DFT results

When MgMnGe in P4/nmm is calculated with r²SCAN, the magnetic moment is 0.00 μB/atom. We ran r²SCAN+U on CuV3O8 in P-1 and found that its volumetric mass density is 3.82 g/cm³ and its E_hull (compound itself excluded from the hull) is 21 meV per atom. When the KCa5Mg5AlSi12O36(010) surface in C2 is calculated with r²SCAN, the surface energy is 1.09 J m⁻². We ran evGW0 from r²SCAN on Rb2Sn2O3 in R-3m and found that its evGW0 direct band gap is 2.59 eV. When Y3MnO7 in Amm2 is calculated with HSE06, the calculated smallest direct band-gap energy Eg,dir is 0.85 eV. We ran HSE06 on Sr3Ga2O6 in I4/mmm and found that its calculated smallest direct band-gap energy Eg,dir is 3.62 eV. When Mg2SnSiN4 in I-42m is calculated with r²SCAN+rVV10, the bulk elastic modulus is 166 GPa. We ran r²SCAN on Rb2B2Se7 in C2/c and found that its magnetic moment is 0.00 μB/atom.